{"formula": "monoclinic CoGe2Ni3Si2", "sg": "Pm", "xc": "PET-OMat-S (machine-learned potential)", "lowest ω_opt(Γ) (< 0 if imaginary) [1/cm]": 125.4}
{"formula": "InAlAsP", "sg": "Pmm2", "xc": "LDA", "lowest ω_opt(Γ) (< 0 if imaginary) [1/cm]": 78.97}
{"formula": "Zn2SSe", "sg": "P3m1", "case": "-4.5% biaxial strain in the (0001) plane", "xc": "PBE", "lowest ω_opt(Γ) (< 0 if imaginary) [1/cm]": 60.15}
{"formula": "zinc-blende GaP", "case": "-2% biaxial strain in the (110) plane", "xc": "LDA", "lowest ω_opt(Γ) (< 0 if imaginary) [1/cm]": 375.6}